{"formula": "tetragonal Ta8VCrC8", "sg": "P4/m, no. 83", "xc": "DFT (r2SCAN)", "remark": "doubtful: the cells may be in different spin or electronic states, so their differences needn't come from the stated change", "energy of mixing ΔE_mix (reference states: Ta4CrC4 and Ta4VC4, both in space group I4/m) [meV/atom]": -24.87}